Calculated properties

With r²SCAN0, we obtain for FeTeCl7 in P1 (at 8 GPa) a magnetic moment of 0.56 μB/atom. With AM05, we obtain for RbCrSe₂ in R3̄m (up-up-down-down antiferromagnetic order) a magnetic moment of 0.00 μB/atom. Calculations on Co₂FePtNi₂ in P4mm with PBEsol+SOC yield a magnetic moment of 1.29 μB/atom. With optB88-vdW, we obtain for V₅Te₄ in I4/m a magnetic moment of 0.06 μB/atom. With DFT (r2SCAN), we obtain for FeAg₃ in Pm3̄m (remark: not the ground state; doubtful: the run may have ended in a false, metastable or unconverged electronic or spin state) a magnetic moment of 0.79 μB/atom. Calculations on HfFe₂ in Fd3̄m (in the unit cell of HfMo₂) with r²SCAN-L yield a magnetic moment of 1.29 μB/atom. In the lab, unstrained HfFe2 (MgCu2 type, Fd-3m) shows a saturation moment per atom of 0.973 μB. Calculations on MnCu₃Te₂Se₂ in Cmm2 with hybrid DFT (HSE06) yield a magnetic moment of 0.26 μB/atom. Calculations on Ru₂FeAl in Fm3̄m (ε_biax = -1.6% in the (110) plane) with TM (remark: not the ground state) yield a magnetic moment of 0.77 μB/atom. Calculations on FeIr2 in P-3m1 (spins 120° spiral) with AM05 yield a magnetic moment of 0.00 μB/atom. Calculations on W₂RuCo₃ in R3̄m (in the unit cell of Nb₂RuCo₃) with SCAN yield a magnetic moment of 0.88 μB/atom. With DFT-PBEsol, we obtain for CrInTe₄ in P2/m (-4.5% strain along the [010] axis, no transverse cell relaxation) a magnetic moment of 0.00 μB/atom. Calculations on Cs2MoF5 in P4/mmm with hybrid DFT (HSE06) yield a magnetic moment of 0.00 μB/atom. Calculations on Fe2NiPd in P4/mmm with DFT (r2SCAN) yield a magnetic moment of 1.75 μB/atom. Calculations on KSmS2 in R-3m with DFT-PBEsol yield a magnetic moment of 1.25 μB/atom. With MS1, we obtain for Cr₃Ru in Cmcm (remark: doubtful) a magnetic moment of 0.43 μB/atom. Calculations on Fe5CoZn2 in Pbam with LAK yield a magnetic moment of 1.85 μB/atom.